[RPBE//rev-vdW-DF2] H₂O* dissociation to OH* and H* on Rh(211) with 1.7 preadsorbed methylcyclopentadienyl groups per nm², 1.78 nm² surface supercell (remark: the layer has a lower arrangement that the search missed; counts from the reactant's rearranged layer): Ea of the reverse step, with the products adsorbed apart as the reference = 1.53 eV
[r²SCAN+rVV10] Pt(111)/wz-Al₀.₆₇Sc₀.₃₃N(0001)/Pt(111) heterostructure under short-circuit conditions, 8 cation planes thick, ordered alloy with zigzag chains of the rarer cation, fcc Pt strained to fit the film, single domain, with In in place of all the outermost cations at its top interface, polarized away from the top interface, at the interface that the polarization points toward (remark: not checked against measurements; an interface reacted): height of the first electrode layer above the film's outermost cations = 2.41 Å, buckling of the first electrode layer = 0.13 Å, electrode Bader charge (half nearest the interface) = -5.11 e/nm², average Bader charge of the film's outermost N atoms = -2.17 e, max. height of film N above the film's terminating cation layer = -0.42 Å
[r²SCAN + T-matrix] magnesium monoxide, point defect Zr_Mg, charge state +2 (remark: not checked against measurements; the defect's scattering is probably a little low; a charged defect's resonance can depend on the cell's size): minimum resonant phonon-scattering frequency, sharp or broad, from the phase shifts δ(ω) = 5.5 THz
[HSE06 ΔSCF] amorphous HfO2 on amorphous In2O3, Hf atom (bonded to 5 O at 2.00 to 2.13 Å and 1 F at 2.35 Å; bonded to the added F; 3.3 Å into the amorphous HfO2 from the interface) at an O vacancy with added F (charge +1; 2.3 Å into the amorphous HfO2 from the interface) in a stack (remark: atoms' shifts narrowly missed their lab check; one small model of the interface; the frozen core made Hf's shifts 21% too large in test molecules): Hf 4f XPS peak shift toward higher binding energy from the average position inside the amorphous HfO₂ before the defect is introduced = 0.01 eV
[DD-r²SCAN] cubic boron monoarsenide, point defect Sc_B, total magnetization (μB): 1 for q = +1, 0 for q = 0 (remark: it has rearranged away from the named sites; from an extrapolated curve; such barriers missed their lab check, and real ones can be far lower): classical activation energy for hole capture at charge 0, from the CC diagram = 0.06 eV, Marcus-theory energy barrier to hole capture, initial charge 0 = 0.04 eV
[HSE06 ΔSCF on r²SCAN geometries] amorphous In-Ga-Zn oxide (In:Ga:Zn = 1:3:6), Zn atom (neighbours O at 1.98, 2.00 and 2.05 Å; H at 1.62 Å; nearest metal Zn at 3.00 Å; 1.62 Å from the defect) at an O vacancy with one H 2.9 Å away (charge -1; as H on metal; the missing O was bonded to 1 Ga and 2 Zn; the metals nearest to the vacant site are Ga at 1.5 Å, Zn at 1.7 Å, Zn at 1.8 Å, Zn at 2.7 Å and Ga at 3.3 Å) (remark: not checked against measurements; a learned potential made the glass; metals trap two of the electrons, and in HSE06 such forms are almost never as stable as charge +1; without the cell's charged background, about 0.2 eV higher per unit of positive charge): Zn 2p binding energy relative to the average for zinc in the defect-free film = -0.03 eV
[r²SCAN-D4//ωB97X-D3(BJ)] gas-phase dissociation TeH(hmds) → Te(hmds) + H, hmds: bis(trimethylsilyl)amido (remark: not checked against measurements): BDE at 0 K = 2.48 eV
[PBEsol on r²SCAN+rVV10 geometries] Pca2_1 Hf₀.₅Zr₀.₅O₂ (101) slab in vacuum (8 cation layers), P ∥ c, alternating Hf/Zr planes, 3 H₂O(ads) per face and 1 H⁺ moved (P+ face → P− face) per 37 Å² (remark: not checked against measurements; sensitive to the arrangement of H): vacuum level step across the film (positive-polarization side minus negative-polarization side) = -0.03 eV
[ωB97M-V//ωB97X-D3(BJ)] Sn(N(CH₃)₂)4(g) + HCOOH(g) → Sn(N(CH₃)₂)3(HCOO)(g) + HN(CH₃)₂(g): molar reaction enthalpy ΔrH at T = 298 K = -63.6 kJ mol⁻¹, ΔG of reaction at 100 °C and 1 bar = -69.3 kJ mol⁻¹, ΔG of reaction at 200 °C and 1 bar = -71.2 kJ mol⁻¹, ΔG of reaction at 300 °C and 1 bar = -73.1 kJ mol⁻¹, ΔG of reaction at 400 °C and 1 bar = -75.1 kJ mol⁻¹
[r²SCAN+rVV10//rev-vdW-DF2] atomic chlorine on the Ni-terminated (100) surface of δ-Ni₂Si (lattice axes b < a < c), precovered with 7.6 CH₃ per nm², 1.05 nm² surface supercell (remark: the same calculation in rev-vdW-DF2 missed its lab check on clean surfaces; the layer rearranges into a higher form than its reference, and a lower one may exist; the search may have missed a lower arrangement of the layer): energy of adsorption (negative = exothermic) = -2.69 eV, weakening of adsorption relative to the clean surface (positive if weaker) = 1.00 eV
[r²SCAN-D4//rev-vdW-DF2] gaseous Ga2(C3H7S)6 in the saturated vapor over solid Ga2(C3H7S)6 (C3H7S has SMILES CC(C)[S-]), molecular crystal in P1̄, 1 formula unit in the primitive cell, hypothetical structure modelled on the Al analogue, disorder replaced by one ordered configuration (remark: the same calculation in rev-vdW-DF2 missed its lab check on differences between like compounds; melting and decomposition are ignored; this method overstates metal-organics' vapor pressures, on average over tenfold): mole fraction in the saturated vapor at a total pressure of 1 Torr = 0.73
[r2SCAN meta-GGA] substitutional La on the Mo site in amorphous MoN, avg. over sites (remark: a learned potential made the glass): Bader charge of La = 1.60 e, La Bader volume = 17.2 Å3, magnetic moment of La = 0 Bohr magnetons, first-neighbour distance of the La atom = 2.32 Å
[LAK ΔSCF on r²SCAN geometries] amorphous In-Zn oxide (In:Zn = 2:1), In atom (with a share of the trapped electrons; neighbours O at 2.13, 2.18 and 2.23 Å; H at 2.41 Å; nearest metal Zn at 2.83 Å; 1.41 Å from the defect) at an O vacancy with one H 2.8 Å away (charge -1; as H on metal; the missing O was bonded to 3 In; the metals nearest to the vacant site are In at 1.4 Å, Zn at 2.0 Å, Zn at 2.4 Å, In at 2.5 Å and Zn at 3.2 Å) (remark: not checked against measurements; a learned potential made the glass; the structure isn't a minimum in HSE06; it may ionize in a larger cell; metals trap two of the electrons, and in HSE06 such forms are almost never as stable as charge +1; without the cell's charged background, about 0.2 eV higher per unit of positive charge): In 3d binding energy relative to the average for indium in the defect-free film = -0.05 eV
[r2SCAN meta-GGA] Y segregated at the Σ5 (310)[001] symmetric tilt grain boundary in bcc Mo, solute coverage of one atom per 0.78 nm² (remark: not checked against measurements): E(solute at its most stable site on either fracture surface) − E(solute on a substitutional site in bulk Mo) = -3.55 eV
[DD-r²SCAN] monoclinic hafnium(IV) oxide, Sn_Hf-Hᵢ associate, N↑ − N↓ equivalent to 0 μB at q = -1 and 1 μB at q = -2, higher-lying local minimum at q = -1 (remark: one charge is never the lowest (negative U); the pair isn't bound at some charges): configuration coordinate displacement ΔQ for the -1/-2 transition = 2.60 amu^½ Å, max. atomic displacement, -1/-2 = 0.22 Å
[r²SCAN+rVV10] hydrogenated amorphous silicon carbonitride (SiCN:H) with 21% H (modelled as Si46N32C26H28), reaction Si-N + HCl → Si-Cl + H-N of one molecule with one Si-N bond, at one 1.73 Å bond picked as typical, with the attacked Si bonded to 2 N and 2 C, and the leaving N to 3 Si at angles of 121° and 122° to the bond (remark: this method missed its lab check on reaction energies; the glass is a bond-switching model; this glass's gap and easiest reactions may be those of defects; the attacked bond doesn't fully break): Gibbs free energy of reaction at 25 °C with each gas at 1 bar = 2.10 eV, Gibbs free energy of reaction at 400 °C with each gas at 1 bar = 2.67 eV, Gibbs free energy of reaction at 900 °C with each gas at 1 bar = 3.41 eV
[DFT-LDA] perovskite BaTiO3 with 2 Na for Ba and 1 O vacancy in 8 formula units, lowest arrangement found, stress-free, space group Pm, pseudocubic axes a ≤ b ≤ c, single domain at 0 K and fixed strain (remark: the same calculation in r2SCAN+rVV10 missed its lab check; a very soft mode makes the permittivity uncertain along one axis; the cell is polar, so this may be a frozen ferroelectric's response): min. principal dielectric constant (static) = 36.6, intermediate principal static dielectric constant = 87.6, largest eigenvalue of the static dielectric tensor = 369
[optB88-vdW//rev-vdW-DF2] dissociation of adsorbed CH₃CH(CH₃)OH into CH₃CH(CH₃)O* and H* on Ru(0001) bearing 1.3 1,5-cyclooctadiene per nm², 1.59 nm² cell, cod: 1,5-cyclooctadiene (remark: the same calculation in rev-vdW-DF2 missed its lab check on clean surfaces' barriers; any barrier to entering the layer is left out): ETS − E(gas-phase reactant) = -0.22 eV
[rev-vdW-DF2//r²SCAN+rVV10] amorphous SiO₂ with 1.4 free OH groups per square nanometre, ligand transfer O* + CH3COCl → O-CO(CH3)* + Cl*, which hands Cl to a top Si atom (originally bonded to 4 O), surface unit cell of 1.45 nm² (remark: not checked against measurements; one patch of a glass that a learned potential made; the site is in a strained three-membered ring; the surface is metastable, as it has a lower form): adsorption energy E_ads prior to reaction, with negative values for exothermic adsorption = -0.84 eV, energy of reaction, separated reactants to product = -1.23 eV, lowest reaction energy found among the sites, separated reactants to product = -1.38 eV
[r2SCAN meta-GGA] tungsten mononitride [Pm3̄m], point defect Clᵢ, lowest-energy site, Cl kicks out N and occupies its site, Cl coordinated by 4 W and 8 N, host N displaced off-lattice: smallest ħω of the three localized Cl modes in a rigid host lattice = 18 meV, intermediate ħω of the three localized Cl modes in a rigid host lattice = 56 meV, energy of the highest of the three local vibrational modes of Cl in a frozen host lattice = 57 meV
[LAK on r²SCAN geometries] amorphous In-Ga-Zn oxide (In:Ga:Zn = 5:1:6), In atom (bonded to 5 O; 3.54 Å from the defect) at two interstitial H from a split H2 (charge 0; as one H on metal and a hydroxyl; the metals nearest to either H are Zn at 1.7 Å, Zn at 1.8 Å, In at 2.7 Å, Zn at 2.7 Å and Zn at 2.7 Å) (remark: such values missed their lab check, which had only other elements; a learned potential made the glass): quadrupole coupling constant C_Q of ¹¹⁵In = 181 MHz
[rev-vdW-DF2] bare W(110) surface, band of the in-plane vibration of H bonded to three W (the lower in wavenumber of 2 such; 2 modes per cell) at the reacting site after the step aniline → NHPh* + H* (aniline dissociates at a bond to H), 1.1 nm² supercell (remark: not checked against measurements; the product may have lower forms): absolute IR intensity A per cell (E-field perpendicular to the surface) = 0.0 km/mol
[rev-vdW-DF2] the reaction HCHO* → CH2* + O* on Al/Cu-terminated η2-CuAl(001) (axes b < c < a) (remark: not checked against measurements): ΔE of reaction with adsorbates at infinite separation = -0.76 eV
[PBEsol on r²SCAN geometries] ruthenium monosilicide [Pm3̄m], vacancy-mediated migration of Ag, on the Si sublattice, in a pair with one Si vacancy (remark: not checked against measurements; may not be converged with the cell's size): solute–vacancy binding energy (positive = attractive) = -0.25 eV
[r²SCAN ΔSCF on r²SCAN+rVV10 geometries] amorphous Al2O3 with 7.2 OH per nm², N atom (in C12H31MoN4; bonded to 2 C and Mo; accepting an H bond from O) of reacted Mo(NtBu)2(NMe2)2 (turned into C12H31MoN4 (with H from the slab, on O)), coverage 0.45 per nm² (remark: not checked against measurements; one small patch, and a learned potential made the glass; the surface is metastable, as it has a lower form; other products may be lower): core-level N 1s binding-energy shift relative to N bonded to 2 C and Mo in gaseous Mo(NtBu)2(NMe2)2 = 0.31 eV, initial-state part of the N 1s shift (relative to N bonded to 2 C and Mo in gaseous Mo(NtBu)2(NMe2)2) = 1.00 eV, final-state (screening) part of the N 1s shift (relative to N bonded to 2 C and Mo in gaseous Mo(NtBu)2(NMe2)2) = -0.69 eV
[r²SCAN+rVV10] beta-Si₃N₄ (0001) surface, 6.0 NH₂/nm² + 6.0 NH/nm², reaction N-SiH2(NEt2)* + NH2 → N-SiH(NH2)(NEt2)* + H (ligand's substitution by a radical; following N-H* + SiH2(NEt2)2 → N-SiH2(NEt2)* + HNEt2; the grafted Si is bonded to one NH of the surface), surface cell area 1.50 nm² (remark: not checked against measurements; a barrierless path may exist; a higher saddle may lie on the way; a lower path may exist): TS energy vs. separated reactants = -0.02 eV, reverse activation energy from the adsorbed products = 0.85 eV
[LC-ωPBE-D3(BJ)/SMD//B3LYP-D4 with no outer waters] aqueous complexation reaction [Sn(H₂O)₅]2+ + NH₂OH = [Sn(NH₂OH)(H₂O)₄]2+ + H₂O, ligand, in any protonation state: hydroxylamine (remark: the same calculation in ωB97M-V/SMD missed its lab check; the method's mean absolute error on like measurements is 10.4 log units): log10 of the complex formation constant at 25 °C = 5.4
[LAK on r²SCAN geometries] amorphous 2:1:3 indium-gallium-zinc oxide, O atom (bonded to 2 In, 1 Ga and 1 Zn; 3.98 Å from the defect) at interstitial H (charge -1; as a hydroxyl; nearest metals Zn at 2.2 Å, In at 2.4 Å, In at 2.6 Å, Zn at 2.7 Å and Zn at 2.8 Å) (remark: such values missed their lab check; a learned potential made the glass; it may ionize in a larger cell; metals trap two of the electrons, and in HSE06 such forms are almost never as stable as charge +1): C_Q (e²qQ/h) of ¹⁷O = 3.16 MHz
[r²SCAN on HSE06 geometries] wurtzite GaN [P63mc], F on N's site next to Fe on Ga's site, charge +2, spin 5/2, about Cs symmetry, nucleus: F with 1 Fe at 2.10 Å and 3 Ga at 2.21 to 2.31 Å, part of the defect, 2.1 Å from the atom with the most spin (remark: in a test radical the isotropic part was over 25% off the all-electron value): isotropic part of the fluorine-19 hyperfine coupling = 73.3 MHz, ¹⁹F axial hyperfine parameter (A∥ − a_iso)/2 = 16.6 MHz
[PBEsol ΔSCF on r²SCAN geometries] aluminium nitride, B_Al-S_N associate, charge +1, atom: S with 1 B at 2.06 Å and 3 Al at 2.23 to 2.26 Å, part of the defect (remark: such values missed their lab check, which had only other elements): ΔEB(S 2p) relative to S_N (q = +1) = -0.10 eV
[r²SCAN on HSE06 geometries] gallium monophosphide, N_P-V_Ga associate, charge -2, spin 1/2, about C1 symmetry, nucleus: P with 4 Ga at 2.36 to 2.41 Å, 7.45 Å from the atom with the most spin: Voronoi spin population of the atom = 0.034 electrons
[LDA on r²SCAN+rVV10 geometries] Pca2_1 HfO₂ (100) slab in vacuum (6 cation layers), polar axis: c, supercell: 1×2 (51 Å²), surfaces: bare, defects per supercell: 2 Lu_Hf + 1 V_O, dopant position: outermost cation layer (remark: not checked against measurements; the doped film is only metastable): solution energy of lutetium for host + bixbyite Lu₂O₃ → Lu-doped host + monoclinic HfO₂ = 0.005 eV per Lu, change in the vacuum level difference across the slab relative to the undoped slab (surface closer to the dopants minus surface farther away) = -0.68 eV